DFT results

According to rVV10, S4VW [P-3m1] has a density of states within about 0.4 eV of the Fermi energy of 0.246 states/eV per atom, a spin polarisation near the Fermi level of -35.54 % and a highest spin moment of any atom of 0.780 μB. According to r²SCAN, AuErRuSn [I-4m2] has a density of states within about 0.4 eV of the Fermi energy of 1.047 states/eV per atom, a spin polarisation near the Fermi level of -42.40 % and a highest spin moment of any atom of 2.934 μB. At the r²SCAN level, a zinc-on-palladium substitution (Zn_Pd) (13-fold site) in AlAu2Pd3 [Cmmm] (doped with 16.7% zinc) shows a density of states within about 0.4 eV of the Fermi energy of 0.282 states/eV per atom. At the r²SCAN level, Hf substituting for Zr in YZr2N3 [P-3m1] (1 in 8) shows a density of states within about 0.4 eV of the Fermi energy of 0.276 states/eV per atom. At the optB86b-vdW level, a neutral tellurium-on-tungsten antisite (Te_W) in NbS3TeW [Pm] (simulation box of 36 atoms) shows a density of states within about 0.4 eV of the Fermi energy of 0.442 states/eV per atom. According to r²SCAN+SOC, a scandium-on-tantalum substitution (Sc_Ta) in Al4RuTaTi2 [Pmm2] (1 out of 4) has a density of states within about 0.4 eV of the Fermi energy of 0.645 states/eV per atom. At the HSE06 level, β-CuPd shows a density of states within about 0.4 eV of the Fermi energy of 0.328 states/eV per atom. At the HSE06 level, Rh substituting for Sn (6-fold site) in Pt2Sn3 [P63/mmc] (16.7% Rh) shows a density of states within about 0.4 eV of the Fermi energy of 0.379 states/eV per atom. According to GFN1-xTB (tight binding), the neutral platinum vacancy (V_Pt) (site 5 of 5) in Pt5S5Se4Te [P3m1] (simulation box of 45 atoms) has a density of states within about 0.4 eV of the Fermi energy of 0.357 states/eV per atom. At the HISS level, NiSnZr4 [P4/mcc] shows a density of states within about 0.4 eV of the Fermi energy of 0.757 states/eV per atom. At the HISS level, a tin-on-indium substitution (Sn_In) in Ag7Au3In2 [P2/m] (1 out of 4) shows a density of states within about 0.4 eV of the Fermi energy of 0.257 states/eV per atom. At the r²SCAN level, Ni substituting for Ru (site 3 of 3) in Ru6RhAl7 [P4/mmm] (16.7% Ni) shows a density of states within about 0.4 eV of the Fermi energy of 0.576 states/eV per atom. According to PBEsol, CMoNTi [P-3m1] has a density of states within about 0.4 eV of the Fermi energy of 0.482 states/eV per atom. According to r²SCAN, AgCo3Ir2 [Pmm2] has a density of states within about 0.4 eV of the Fermi energy of 1.000 states/eV per atom, a spin polarisation near the Fermi level of -40.12 % and a highest spin moment of any atom of 2.001 μB. At the rSCAN level, CN4Nb2Ta3 [P3m1] shows a density of states within about 0.4 eV of the Fermi energy of 0.303 states/eV per atom. According to PBEsol, the neutral zinc vacancy (V_Zn) in Cu7Zn [Fm-3m] (simulation box of 32 atoms) has a density of states within about 0.4 eV of the Fermi energy of 0.309 states/eV per atom.